A neutral tellurium monovacancy (next to 2 Mo and 1 W) in Mo3WS4Te4 (space group #25) (supercell size: 24 atoms) was studied in sX-LDA, where its calculated largest E_g near the Fermi energy equals 0.251 eV and its calculated highest occupied to lowest unoccupied eigenvalue gap equals 0.251 eV. Within LDA, AuK2I5 (space group #12) (remark: doubtful: it includes the strain energy of another functional's geometry) is found to have a formation energy from the elements of -1.1 eV atom⁻¹. Within HISS+SOC, a sheet of InGaSeTe (space group P63mc) (1 layer) (remark: doubtful) is found to have an electron affinity of 3.8 eV. Within r2SCAN+D3(BJ)-ATM, Sc5Ag4Zn (space group P4/mmm) is found to have an average volume per atom of 19 A^3/atom. Within r2SCAN+SOC, neutral hydrogen at an interstitial site in CuCsF3 (space group #140) (30-atom simulation cell, with respect to the elemental phases) (remark: doubtful: it includes the strain energy of another functional's geometry) is found to have a ΔE_f of 0.0 eV. Pb2AlTi5 (space group #140) was studied in PBEsol (remark: without LO-TO splitting), where its highest Γ-point phonon frequency equals 451 cm^-1. Within vdW-DF3-opt1, the (010) face of CoAuS2 (space group #13) (16.6 Å thick film) (remark: doubtful: it includes the strain energy of another functional's geometry) is found to have a γ_surf of 0.8 J/m2. Within HISS, the (100) face of Ag3AsS4 (space group #31) (11.6 Å thick film) is found to have an electron affinity of 3.9 eV. Within r2SCAN+rVV10, the (100) face of FeZr2Si2 (space group #127) (12.3 Å thick film) is found to have a work function Φ of 3.8 eV. The (11-20) face of Zn2TlCsSb2 (space group #164) (4.5 Å thick film) was studied in vdW-DF3-opt1 (remark: doubtful: it includes the strain energy of another functional's geometry), where its γ_surf equals 0.4 J/m2. Within HISS, a thin (10-10)-oriented layer of GaMo2C (thickness of about 8 Å, with substitution of the outermost Ga by Al) is found to have a calculated E_g of 0.0 eV. Within PBEsol, CoCr3 (space group #71) is found to have a calculated E_g of 0.0 eV. Within r2SCAN+rVV10, AlSrBa2O (space group #123) (remark: doubtful: the cell and its end members may not have kept one structure) is found to have an enthalpy of mixing ΔH_mix from the Pm-3m end members Ba3AlO and Sr3AlO of 8.615 meV atom⁻¹. Within HSE06+D3(BJ), Ti substituting for Zr in ZrBr2I2 (space group P-1) (1 in 6) is found to have a calculated largest E_g near the Fermi energy of 2.238 eV and a calculated highest occupied to lowest unoccupied eigenvalue gap of 2.238 eV. Within mBEEF, CdNa2GeO4 (space group #82) is found to have a CBM effective mass of 0.39 m_0. Within r2SCAN, Zn7S3Te2Se2 (space group #44) is found to have a theoretical density of 5.026 g cm⁻³, an average nearest-neighbor distance ⟨d_NN⟩ of 2.409 Å, a unit-cell parameter a of 4.018 Å, a unit-cell parameter b of 28.30 Å, a c of 5.620 Å and a mean separation ⟨d⟩ between tellurium and its 4 closest neighbors of 2.597 Å. Within HSE06, a neutral selenium-on-beryllium antisite (site 2 of 2) in ZnBe3S2Se2 (space group #35) (supercell size: 32 atoms) is found to have an average nearest-neighbor outward relaxation at the defect site of 0.338 Å and a largest displacement of a host atom of 0.419 Å. A nickel-on-aluminum substitution in AlTi3C (space group #166) (substituted fraction x = 1/7) was studied in r2SCAN, where its substitutional energy equals 0.9 eV. Within BEEF-vdW, a beryllium-on-germanium substitution in Hf5Ge3 (space group #193) (substituted fraction x = 1/12) is found to have an electronic DOS in a window of about ±0.4 eV centered on the Fermi energy of 0.505 states/eV per atom. Within r2SCAN, a neutral tin-on-magnesium antisite (8-fold site) in Sn2CoMg6 (space group #189) (27-atom simulation cell, with respect to the elemental phases) (remark: doubtful: it includes the strain energy of another functional's geometry) is found to have a ΔE_f of -0.5 eV. Hf substituting for Ti (next to 6 Ga and 6 Ti) in Ti2Ga (space group Cmcm) (6.25% Hf) was studied in r2SCAN+SOC, where its electronic DOS in a window of about ±0.4 eV centered on the Fermi energy equals 0.921 states/eV per atom. Within PBEsol, a neutral Al vacancy in CoPtNi2Al4 (space group I4/mmm) (32-atom cell) is found to have an electronic DOS in a window of about ±0.4 eV centered on the Fermi energy of 0.493 states/eV per atom, a spin polarization P close to the Fermi level of -5.99 %, a total magnetic moment per cell of 3.124 Bohr magnetons and a largest local spin magnetic moment μ_spin of 0.731 Bohr magnetons. A copper-on-cobalt substitution (12-fold site) in Co7Ti4Ge3Si3 (space group #160) (substituted fraction x = 1/14) was studied in PBEsol, where its electronic DOS in a window of about ±0.4 eV centered on the Fermi energy equals 0.725 states/eV per atom. Ca4La2As3O2 (space group I4/mmm) was studied in SevenNet-0 (machine-learned potential), where its C44 equals 16.24 GPa, its polycrystalline Poisson's ratio ν (Hill average) equals 0.335, its longitudinal acoustic velocity (polycrystalline average) equals 4.462 km/s, its speed of sound (shear waves, polycrystal) equals 2.224 km/s and its Debye characteristic temperature from elastic data equals 259.1 K.